Calculated properties

When the gas-phase reaction Mo(OtBu)6 → Mo(OH)(OtBu)5 + Me2C=CH2 is calculated with PBE0-D3(BJ) (remark: not checked against measurements), the enthalpy change of the reaction at 298 K is 61.3 kJ mol⁻¹ and the ΔS_rxn at 298 K and 1 bar is 202 J/(mol K).
We ran PBE0-D3(BJ) on the gas-phase reaction Al(CH3CH(CH2)CH3)2I → Al(CH3CH(CH2)CH3)(CH3)I + CH3CHCH2 (remark: not checked against measurements) and found that its molar reaction enthalpy at 298 K is 91.8 kJ mol⁻¹ and its ΔS_rxn (298 K, 1 bar) is 202 J/(mol K).